Computed values

With r2SCAN + SOC, we obtain for holes in TaGa3 (I4/mmm) (remark: The undoped crystal's own electrons and holes change the coefficient by 10 μV/K or more up to 10²¹ per cm³ at 300 K, up to 10²¹ at 600 K and up to 10²¹ at 900 K, and the second set's often at heavier doping and lower temperature too. Those values, of which some even have their sign reversed, hang on the overlap, and on giving electrons and holes the same relaxation time. HSE06 gives these bands no gap) a thermopower at 900 K for a doping level of 1e+18 cm⁻³ of -30 μV K⁻¹, a thermopower at 900 K for a doping level of 1e+19 cm⁻³ of -30 μV K⁻¹, a thermopower at 900 K for a doping level of 1e+20 cm⁻³ of -26 μV K⁻¹ and a thermopower at 900 K for a doping level of 1e+21 cm⁻³ of 15 μV K⁻¹.

With r²SCAN, we obtain for YZn3N3 (P63/mmc) (at 300 K) an a-axis lattice thermal conductivity of 7.2 W m⁻¹ K⁻¹, a lattice contribution to the b-axis thermal conductivity of 7.2 W m⁻¹ K⁻¹ and a c-axis phonon thermal conductivity k_ph of 5.3 W m⁻¹ K⁻¹.

Calculations on Ag₂HgGeTe₄ (I4̄2m) with r2SCAN+rVV10 yield a Ge–Te nearest-neighbor distance of 2.62 Å, an Ag–Te nearest-neighbor distance of 2.74 Å and a Hg–Te nearest-neighbor distance of 2.86 Å.

With HSE06 + SOC, we obtain for holes in Sr2ZnPN (P21/m) a thermopower at 600 K for a doping level of 1e+18 cm⁻³ of 562 μV K⁻¹, a thermopower at 600 K for a doping level of 1e+19 cm⁻³ of 365 μV K⁻¹, a thermopower at 600 K for a doping level of 1e+20 cm⁻³ of 179 μV K⁻¹ and a thermopower at 600 K for a doping level of 1e+21 cm⁻³ of 32 μV K⁻¹.

Calculations on ordered W₀.₂₅Mo₀.₇₅Te₀.₅Se₁.₅ (P3m1) with r2SCAN + SOC (remark: The undoped crystal's own electrons and holes change the coefficient by 10 μV/K or more up to 10¹⁸ per cm³ at 600 K and up to 10²⁰ at 900 K, and the second set's often at heavier doping and lower temperature too. Those values, of which some even have their sign reversed, hang on the gap, and on giving electrons and holes the same relaxation time. r2SCAN usually makes a gap too narrow. HSE06 gives these bands a gap of 0.83 eV) yield an intrinsic carrier concentration n_i at T = 300 K of 7.5e+14 cm^-3, an intrinsic carrier concentration n_i at T = 600 K of 6.3e+17 cm^-3 and an intrinsic carrier concentration n_i at T = 900 K of 8.2e+18 cm^-3.

Calculations on L10 PdHg with r²SCAN yield a dω_max/dP of 3.6 cm-1/GPa, a Grüneisen parameter γ_i of the highest-wavenumber mode of 3.00, a minimum of −∂ln ω_i/∂ln V over modes with ω_i ≥ 50 cm-1 of 3.0 and a B of 129 GPa.

Calculations on ZrI2 (Pmn21) with r2SCAN + SOC (remark: The undoped crystal's own electrons and holes change the coefficient by 10 μV/K or more up to 10¹⁸ per cm³ at 300 K, up to 10²⁰ at 600 K and up to 10²⁰ at 900 K, and the second set's often at heavier doping and lower temperature too. Those values, of which some even have their sign reversed, hang on the gap, and on giving electrons and holes the same relaxation time. r2SCAN usually makes a gap too narrow. HSE06 gives these bands a gap of 0.65 eV) yield an intrinsic carrier concentration n_i at T = 300 K of 3e+17 cm^-3, an intrinsic carrier concentration n_i at T = 600 K of 1.5e+19 cm^-3 and an intrinsic carrier concentration n_i at T = 900 K of 7.2e+19 cm^-3.

Calculations on MgHfSe₃ (Cmc2₁) with r2SCAN+rVV10 (remark: has imaginary modes; without LO-TO splitting) yield a highest phonon wavenumber at q = 0 (without LO–TO splitting) of 285 cm-1.

With r2SCAN + SOC, we obtain for electrons in the conduction band of InAlSeS₂ (Cmc2₁) a thermopower at 900 K for a doping level of 1e+18 cm⁻³ of -572 μV K⁻¹, a thermopower at 900 K for a doping level of 1e+19 cm⁻³ of -378 μV K⁻¹, a thermopower at 900 K for a doping level of 1e+20 cm⁻³ of -216 μV K⁻¹ and a thermopower at 900 K for a doping level of 1e+21 cm⁻³ of -112 μV K⁻¹.

Calculations on KYO2 (R-3m) with r²SCAN yield an atomic volume of 16 Å^3/atom.

Calculations on electrons in ZnSnAsP (I212121) with HSE06 + SOC yield a thermopower at 300 K for a doping level of 1e+18 cm⁻³ of -179 μV K⁻¹, a thermopower at 300 K for a doping level of 1e+19 cm⁻³ of -57 μV K⁻¹ and a thermopower at 300 K for a doping level of 1e+20 cm⁻³ of -73 μV K⁻¹.

Calculations on Bi₆WO₁₂ (R3̄) (T/K = 300) with r2SCAN+rVV10 yield a third-order force as a percentage of the second-order force for classical thermal displacements of 17, a % of heat-carrying phonon scattering from 4ph processes of 11 and a coherences' conductivity κ_C as a percentage of total lattice thermal conductivity of 24.

With r2SCAN and HSE06, we obtain for CuMg(SO₄)₂ (P2₁/c) a wavenumber of the highest-lying longitudinal polar phonon of 1295 cm-1.

With r2SCAN+rVV10, we obtain for ZrSn₂F₈ (C2/m) (remark: has imaginary modes) a minimum phonon frequency (negative if imaginary) of -19 cm-1, a largest phonon frequency in the Brillouin zone of 593 cm-1 and a frequency of the highest longitudinal optical (LO) mode at the Γ point of 591 cm-1.

With r2SCAN+rVV10, we obtain for MnSeS (R3m) (at 300 K) a median free path ℓ of the phonons that carry heat of 77 nm, a median group velocity of heat-carrying phonons of 2.8 km/s and a median heat-carrier lifetime of 21 ps.

With r2SCAN+U, we obtain for MoF₃ (R3̄c) (remark: without LO-TO splitting) a highest phonon wavenumber at q = 0 (without LO–TO splitting) of 614 cm-1.